Calculated properties

Zr3Mn2Cu (space group P4/mmm) | DFT (r2SCAN) | Zr 4d electron count per atom (filled states): 3.3 | Zr 4d-band center vs. EF (occupied states): -1.90 eV | Mn 3d electron count per atom (filled states): 5.5 | Mn 3d-band center vs. EF (occupied states): -2.85 eV | Cu 3d electron count per atom (filled states): 9.6 | Cu 3d-band center vs. EF (occupied states): -3.47 eV
Ca3Cu2Ge4 (space group C2/m, monoclinic) | DFT (r2SCAN) | Cu 3d electron count per atom (filled states): 9.8 | Cu 3d-band center vs. EF (occupied states): -3.29 eV | Ge 4s electron count per atom (filled states): 1.5 | Ge 4s-band center vs. EF (occupied states): -8.65 eV | Ge 4p electron count per atom (filled states): 3.5 | Ge 4p-band center vs. EF (occupied states): -2.57 eV
Li3Pu3SnS8 (space group R-3m, rhombohedral) | DFT (r2SCAN) | average Bader charge of Li: 0.91 e | average Bader charge of Pu: 1.83 e | average Bader charge of Sn: 1.65 e | average Bader charge of S: -1.23 e
AgSO4 (space group Pnma, orthorhombic) | DFT (r2SCAN) | magnetic moment per atom: 0.00 μB per atom